Computed values

Crystal; Symmetry; System; Functional; Remark; μ_h (300 K, perpendicular to the strained plane) [cm²/Vs]
ZrAuIn; F-43m; -2.25% biaxial strain in the (111) plane; PBEsol on HSE06 bands with spin–orbit coupling; doubtful; 70.56